Simulation summary

- AlB2-type yttrium diboride in #191, at 3 GPa: r²SCAN mean density of states in a window of roughly ±0.2 eV centred on E$_F$ 0.285 states/eV per atom, mean carrier speed at the Fermi energy 6.514 10⁵ m/s, orientationally averaged unscreened plasma frequency 5.259 eV, ħω_p,ab 5.462 eV, c-axis Drude plasma frequency 4.827 eV, ⟨ρλ⟩ (orientational average) 12.04 10⁻¹⁶ Ω m²